Simulation summary

## La2Pt3Sn in P6_3/mmc, #194
r2SCAN results
n(La 5d) per atom summed over filled states: 1.9
occupied La 5d band centre relative to EF: -2.84 eV
n(La 4f) per atom summed over filled states: 0.2
occupied La 4f band centre relative to EF: -2.10 eV
n(Pt 5d) per atom summed over filled states: 9.0
occupied Pt 5d band centre relative to EF: -3.26 eV

## NbMnRuGe in F-43m, #216
r2SCAN results
n(Nb 4d) per atom summed over filled states: 4.1
occupied Nb 4d band centre relative to EF: -3.53 eV
n(Mn 3d) per atom summed over filled states: 6.1
occupied Mn 3d band centre relative to EF: -1.56 eV
n(Ru 4d) per atom summed over filled states: 7.4
occupied Ru 4d band centre relative to EF: -3.33 eV